First-principles data

In2NAs (P3m1) was studied in PW91, where its density of states within about 0.2 eV of the Fermi level equals 0.201 states/eV per atom and its mean Fermi velocity equals 3.425 10⁵ m/s.
Bi2Zn3 (No. 224) (pressure: 6 GPa) was studied in PBE (remark: doubtful), where its density of states within about 0.2 eV of the Fermi level equals 0.230 states/eV per atom.
Within PBE, Cr4KCsAs4 (No. 12) is found to have a density of states within about 0.2 eV of the Fermi level of 0.347 states/eV per atom.
Within optB88-vdW, Rh2Se3 (R-3c) (at 1.5 GPa) (remark: doubtful) is found to have a density of states within about 0.2 eV of the Fermi level of 0.207 states/eV per atom.
Cr3B4 (No. 71) ((001) in-plane biaxial strain of +2%) was studied in RPBE, where its density of states within about 0.2 eV of the Fermi level equals 0.738 states/eV per atom.
SnZnSSe (P4/mmm) (on the lattice of PbZnSSe) was studied in PBE+D3(BJ), where its density of states within about 0.2 eV of the Fermi level equals 0.226 states/eV per atom and its mean Fermi velocity equals 7.838 10⁵ m/s.
VSr2ScO6 (No. 123) was studied in TPSS, where its density of states within about 0.2 eV of the Fermi level equals 0.115 states/eV per atom.
L12 InMg3 was studied in revPBE, where its density of states within about 0.2 eV of the Fermi level equals 0.415 states/eV per atom and its mean Fermi velocity equals 10.41 10⁵ m/s.
In2Cu (Fm-3m) (+1.6% uniaxial strain along [001], other dimensions held) was studied in LDA, where its density of states within about 0.2 eV of the Fermi level equals 0.333 states/eV per atom, its mean Fermi velocity equals 12.88 10⁵ m/s, its energy relative to the unstrained cell equals 2.304 meV/atom and its uniaxial stress, positive in tension equals 2.065 GPa.
Within optB88-vdW, molybdenum mononitride (No. 194) ((0001) in-plane biaxial strain of -0.8%) is found to have a density of states within about 0.2 eV of the Fermi level of 0.379 states/eV per atom.
Within PBE, Al6Co2Ni (No. 123) (pressure: 4 GPa) is found to have a density of states within about 0.2 eV of the Fermi level of 0.497 states/eV per atom.
Within WC, tetragonal dimolybdenum boride ((001) in-plane biaxial strain of +1%) is found to have a density of states within about 0.2 eV of the Fermi level of 0.746 states/eV per atom.
Within PBE, divanadium hydride (No. 21) ((100) in-plane biaxial strain of -1.6%) is found to have a density of states within about 0.2 eV of the Fermi level of 0.666 states/eV per atom, a mean Fermi velocity of 3.278 10⁵ m/s, an energy relative to the unstrained cell of 5.425 meV/atom and a mean in-plane stress, positive in tension of -5.725 GPa.
ordered Sn0.1Si0.4Ge0.5 (No. 160) (+1.6% axial strain along [0001] at fixed cross-section) was studied in PBE, where its density of states within about 0.2 eV of the Fermi level equals 0.074 states/eV per atom.
Within rVV10, ZnPdSr2Si6 (No. 8) (pressure: 20 GPa) is found to have a density of states within about 0.2 eV of the Fermi level of 0.214 states/eV per atom.
TiTa2N3 (No. 187) (pressure: 4 GPa) was studied in r2SCAN (remark: doubtful: the average over energy may be far from the value at the Fermi level itself, and can even change the other way), where its density of states within about 0.2 eV of the Fermi level equals 0.429 states/eV per atom.
An atomically thin sheet of niobium(IV) selenide (εxx = +3%, other strain components zero, x ∥ shortest lattice vector) was studied in WC, where its density of states within about 0.2 eV of the Fermi level equals 0.690 states/eV per atom.
elemental antimony (No. 141) was studied in TPSS, where its density of states within about 0.2 eV of the Fermi level equals 0.529 states/eV per atom and its mean Fermi velocity equals 14.18 10⁵ m/s.
BiCuSe2 (No. 156) was studied in r2SCAN, where its density of states within about 0.2 eV of the Fermi level equals 0.416 states/eV per atom.
VNb2TaC4 (R3m) (+1% uniaxial strain along [0001]) was studied in r2SCAN, where its density of states within about 0.2 eV of the Fermi level equals 0.389 states/eV per atom.
Within LDA (VWN), NaCl-type hafnium(IV) carbide (pressure: 3 GPa) is found to have a density of states within about 0.2 eV of the Fermi level of 0.146 states/eV per atom.
InVP2Br2 (P-6m2) (+0.5% biaxial strain in the (0001) plane) was studied in SCAN, where its density of states within about 0.2 eV of the Fermi level equals 0.539 states/eV per atom.
Within LDA, Co4Al3 (No. 166) (with the lattice vectors of Fe3Co4) is found to have a density of states within about 0.2 eV of the Fermi level of 0.877 states/eV per atom, a spin polarisation near the Fermi level of 3.69 % and a largest spin moment on one atom of 0.471 μB.
Within TPSS, gamma-titanium monohydride (No. 131) ((001) in-plane biaxial strain of +2.4%) is found to have a density of states within about 0.2 eV of the Fermi level of 0.575 states/eV per atom and a mean Fermi velocity of 2.623 10⁵ m/s.
Within PBE, CoPdB2 (No. 31) is found to have a density of states within about 0.2 eV of the Fermi level of 0.461 states/eV per atom.
ZrCo2Si2 (No. 139) (-1.5% uniaxial deformation along [110]) was studied in PBEsol, where its density of states within about 0.2 eV of the Fermi level equals 0.488 states/eV per atom, its energy relative to the unstrained cell equals 3.052 meV/atom and its uniaxial stress, positive in tension equals -5.193 GPa.
Within TPSS, BaSnSbCl (Amm2) (on the lattice of PbSnSbCl) is found to have a density of states within about 0.2 eV of the Fermi level of 0.273 states/eV per atom and a mean Fermi velocity of 7.226 10⁵ m/s.
B2 GaRu was studied in revPBE, where its density of states within about 0.2 eV of the Fermi level equals 0.953 states/eV per atom and its mean Fermi velocity equals 4.557 10⁵ m/s.
MoTiZr2N4 (No. 119) was studied in LDA, where its density of states within about 0.2 eV of the Fermi level equals 0.562 states/eV per atom.
Within PBE, Bi2Sn6AuNi (No. 5) ((010) in-plane biaxial strain of -0.75%) is found to have a density of states within about 0.2 eV of the Fermi level of 0.456 states/eV per atom.
AgW4 (No. 139) was studied in PBE, where its density of states within about 0.2 eV of the Fermi level equals 0.890 states/eV per atom.
Within rSCAN, Cr2WTaP4 (No. 38) (pressure: 9 GPa) is found to have a density of states within about 0.2 eV of the Fermi level of 0.372 states/eV per atom.